Simulation summary

Crystal; Symmetry; Case; Functional; Remark; Surface energy [J/m2]; experiment
rock-salt MgS; Fm-3m; (001) surface, 12.9 Å film; AM05; -; 0.50; -
MgZn₂O₃; Immm, No. 71; (001)-oriented surface, 18.0-Å-thick slab; rigid-ion Morse (force field); -; 1.98; -
alpha-quartz SiO2; P3121; (0001) surface, 5.5 Å film; LDA; doubtful: it includes the strain energy of another functional's geometry; 2.62; SiO2 (quartz, P3121): mean surface energy = 0.78 J/m² (powder)
wurtzite zinc telluride; -; (112̄0)-oriented surface, 12.8-Å-thick slab; GGA-PBE; doubtful: it includes the strain energy of another functional's geometry; 0.19; ZnTe (F-43m): surface energy = 0.56 J/m² ((110) face, fracture energy, fracture experiments)
WMoN₂; Imm2, No. 44; (100)-oriented surface, 7.1-Å-thick slab; GGA-PBEsol; -; 2.26; -
CuAl₇; Cmmm, No. 65; (010)-oriented surface, 11.5-Å-thick slab; EAM (force field); -; 1.05; -
Cs2SiF6; Fm-3m; (110) surface, 12.5 Å film; MS2; doubtful: it includes the strain energy of another functional's geometry; 0.17; -
B2 CoFe; Pm3̄m, No. 221; (110)-oriented surface, 6.0-Å-thick slab; revPBE; doubtful: it includes the strain energy of another functional's geometry; 2.51; -